Calculated properties

Crystal	Space group	System	Theory	Constrained (uniaxial-strain) modulus M normal to the plane [GPa]
Mo2C	Pbcn	cleavage on the (001) plane, ζ-Fe2N-type structure, axes a < c < b, a cut that shares one atomic plane's atoms between the two sides, with C outermost on both sides	r²SCAN	512